DFT results

PBE predicts that trigonal Rb2IrF6 (space group P-3m1) (remark: doubtful) has a density of states N(E) averaged over approximately EF ± 0.4 eV of 0.461 states/eV per atom and a spin polarization near EF of -78.86 %.

rev-vdW-DF2 gives Bi substituting for Se in TaWS2Se2 (space group P-6m2) (1 in 8) (remark: doubtful) a density of states N(E) averaged over approximately EF ± 0.4 eV of 0.474 states/eV per atom.

optB88-vdW predicts that a neutral Hf vacancy in HfSnO4 (space group P21/m) (24-atom cell, from the pure elements) (remark: doubtful: it includes the strain energy of another functional's geometry) has a formation energy E_f of 16.9 eV.

MACE-MPA-0 (machine-learned potential) predicts that Sb_As (site 4 of 4) in orthorhombic Ga5BAs6 (space group Pmm2) (1 in 12) has a substitution energy of 0.7 eV.

PBE gives a freestanding sheet of monoclinic MoReS4 (space group Pm) (2 layers) (remark: doubtful: the k-mesh, or the interpolation on it, may be too coarse) a density of states N(E) averaged over approximately EF ± 0.2 eV of 0.494 states/eV per atom.

PBE predicts that the (11-20) surface of NaNbO2 (space group P63/mmc) (7.4 Å film) has a mean nearest-neighbor separation of 2.103 Å, a film thickness (nucleus to nucleus) of 6.730 Å and a minimum distance between any two atoms of 1.915 Å.

LDA gives monoclinic ZrSi2GeO8 (space group P2/m) (remark: doubtful: it includes the strain energy of another functional's geometry) a mixing enthalpy with respect to P2/m ZrGe3O8 and P2/m ZrSi3O8 of 8.558 meV/atom.

PBEsol predicts that Pb substituting for Au in Rb3Au3Sb2 (space group R-3m) (1 in 12) has a length of lattice vector a of 6.306 Å, a lattice parameter c of 22.03 Å, an avg. dopant–NN distance (2 neighbors) of 3.145 Å and a change in average atomic volume of -0.321 %.

PBE gives a (101)-oriented slab of Hf2Si (about 10 Å thick, with Al for the outermost Si) a work function φ of 3.3 eV.

PBE gives Te_Cl in tetragonal MgCl2 (space group P4_2/mnm) (under -1% of biaxial strain in the (001) plane, 1 in 16) a length of lattice vector a of 5.954 Å, a lattice parameter c of 3.852 Å, an avg. dopant–NN distance (3 neighbors) of 2.752 Å and a change in average atomic volume of 2.433 %.

PW91 predicts that Sn_P (next to 3 Al and 1 Ga) in rhombohedral GaAlP2 (space group R3m) (under +4.5% of biaxial strain in the (0001) plane ({111} on the underlying cubic axes), 1 in 14) (remark: doubtful: it includes the strain energy of another functional's geometry) has a substitution energy of 2.6 eV.

r²SCAN predicts that full-Heusler LiPd2Ge has a density of states N(E) averaged over approximately EF ± 0.4 eV of 0.416 states/eV per atom.

r²SCAN gives rock salt LuSe (space group Fm-3m) a bulk modulus K of 93 GPa.

PET-OMat-S (machine-learned potential) gives a neutral Cd vacancy (site 5 of 6) in Cd3SSe2 (space group Cm) (24-atom cell, from the pure elements) a formation energy E_f of 3.3 eV.

PBE predicts that tetragonal Ba2SrCaZr4O12 (space group I4/mmm) (remark: doubtful) has a hole effective mass (harmonic mean over directions) of 1.261 m_e.

r²SCAN gives neutral Mg_Al (4-fold site) in orthorhombic MgAl2O4 (space group Imma) (28-atom cell) a highest spin moment of any atom of 0.189 μB.

MACE-MPA-0 (machine-learned potential) gives monoclinic CoPdGeSi (space group P2_1) a polycrystalline shear modulus in the Voigt-Reuss-Hill approximation of 45.15 GPa and a Young's modulus (Voigt–Reuss–Hill average) of 119.6 GPa.

AM05 gives V substituting for Ti in Li4TiO4 (space group Cmcm) (1 in 4) a net spin magnetic moment per cell of 1 μB and a highest spin moment of any atom of 0.859 μB.

LDA predicts that neutral V_O (2-fold site) in a sheet of MgH4ZnO4 (20-atom cell) (remark: doubtful) has an ionization potential (IP) of 4.4 eV.

PBE predicts that the (100) surface plane of tetragonal AgCuAl (space group I4mm) (4.7 Å film) has a calculated energy gap of 0.0 eV.

PBE gives the (10-10) surface of Ni2In3 (space group P-3m1) (7.5 Å film) a density of states N(E) averaged over approximately EF ± 0.2 eV of 0.492 states/eV per atom.

PBE+D3(BJ) predicts that monoclinic AlIn2GaTeSe3 (space group Cm) has an enthalpy of formation of -0.5 eV per atom.

PBE gives P_C (site 5 of 5) in trigonal Hf2Si3C5 (space group P3m1) (1 in 15) (remark: doubtful: the moment doesn't fit the electron count, so bands are partly filled on this k-mesh) a calculated widest gap in the density of states around EF of 0.928 eV and a calculated electronic gap between occupied and empty levels of 0.000 eV.

PBEsol gives Ga2O3 (space group R3m) a length of lattice vector a of 3.153 Å, a lattice parameter c of 17.91 Å, a crystal density of 6.056 g cm⁻³, a mean nearest-neighbor separation of 1.946 Å and a mean nearest-neighbour (NN) distance of gallium for a coordination number of 5 of 1.979 Å. Experimentally, Ga2O3 (corundum, R-3c) has a density of 6.44 g/cm³ (calculated from unit cell).